DFT results

Crystal & Symmetry & Case & Theory & Remark & Result & experiment \\
\hline
hexagonal MgTiB4 & P6/mmm & C_B center, 2.78% C doping & DFT (PBE) & - & density of states within about 0.4 eV of the Fermi energy 0.172 states/eV per atom & - \\
HfZrN2 & P4/mmm & neutral N vacancy (next to 2 Hf and 4 Zr), 32-atom cell & DFT (PBEsol) & - & density of states within about 0.4 eV of the Fermi energy 0.337 states/eV per atom & - \\
orthorhombic ordered Zr0.5Ti0.5Si & Pmc21 & - & DFT (PBEsol) & - & density of states within about 0.4 eV of the Fermi energy 0.371 states/eV per atom & - \\
Cu3Se2 & Cm & - & DFT (PBEsol) & doubtful & density of states within about 0.4 eV of the Fermi energy 0.553 states/eV per atom & - \\
rhombohedral Ga4PbSi & R3m & - & LAK & - & density of states within about 0.4 eV of the Fermi energy 0.381 states/eV per atom & - \\
trigonal NiPd & P-3m1 & Cu_Pd center (next to 3 Ni and 9 Pd), 8.33% Cu doping & AM05 & - & density of states within about 0.4 eV of the Fermi energy 1.518 states/eV per atom; degree of spin polarisation around EF -52.18 %; net spin magnetic moment per cell 11.08 Bohr magnetons; max. atomic spin moment ms 0.779 Bohr magnetons & - \\
YRu3B2 & P6/mmm & Ti substituting for Y, 1 in 6 & DFT (LDA) & - & density of states within about 0.4 eV of the Fermi energy 0.637 states/eV per atom & - \\
beta-CeIr2Si2 & - & v_Si^{0} center (4-fold site), 30-atom supercell & DFT (LDA) & - & density of states within about 0.4 eV of the Fermi energy 1.230 states/eV per atom; max. atomic spin moment ms 0.000 Bohr magnetons & - \\
rocksalt ScSb & - & v_Sc^{0} center, 32-atom supercell & DFT (PBE) & - & density of states within about 0.4 eV of the Fermi energy 0.300 states/eV per atom & - \\
Mo2PAs3 & Cm & Si substituting for As (site 1 of 3), 16.7% Si & DFT (PBEsol) & - & density of states within about 0.4 eV of the Fermi energy 0.332 states/eV per atom & - \\
Ga3BP3Sb & Pmm2 & - & DFT (LDA) & - & density of states within about 0.4 eV of the Fermi energy 0.077 states/eV per atom & - \\
trigonal HfTe2 & P-3m1 & Cl_Te center, 1 of 18 replaced & PBE+D3(BJ) & - & density of states within about 0.4 eV of the Fermi energy 0.302 states/eV per atom & - \\
trigonal W3Mo2C2P3 & P3m1 & Ta_Mo center (site 2 of 2), 25% Ta doping & rev-vdW-DF2 & - & density of states within about 0.4 eV of the Fermi energy 0.345 states/eV per atom & - \\
InSnPBr & R3m & - & DFT (PBEsol) & - & density of states within about 0.4 eV of the Fermi energy 0.376 states/eV per atom & - \\
C15 ZrV2 & - & Hf_Zr center, 12.5% Hf doping & DFT (LDA) & - & density of states within about 0.4 eV of the Fermi energy 1.674 states/eV per atom & - \\
cubic Mn3Ge & Pm-3m & - & DFT (LDA) & - & density of states within about 0.4 eV of the Fermi energy 1.117 states/eV per atom; degree of spin polarisation around EF 35.70 %; max. atomic spin moment ms 1.830 Bohr magnetons & Mn3Ge (hexagonal, P63/mmc): ordered moment = 2 μB (for Mn, neutron diffraction) \\